Simulation summary

1. low-density amorphous structure of InGaZnO4 at 5.53 grams per cubic centimetre, Ga atom (bonded to 4 O; 3.87 Å from the defect) at an O vacancy (charge +2; the missing O was bonded to 1 In and 2 Ga; nearest metals In at 2.3 Å, Ga at 2.5 Å, Zn at 2.9 Å, Ga at 3.1 Å and Ga at 3.5 Å): LAK on r2SCAN geometries (remark: such values missed their lab check; a learned potential made the glass) quadrupole coupling C_Q of ⁷¹Ga 11.7 MHz